DFT results

Q: What does rev-vdW-DF2 give for BaSe₃ (barium triselenide) (space group No. 12) (remark: doubtful)?
A: The energy per atom referenced to the P4̄21m structure is 60.13 meV/atom.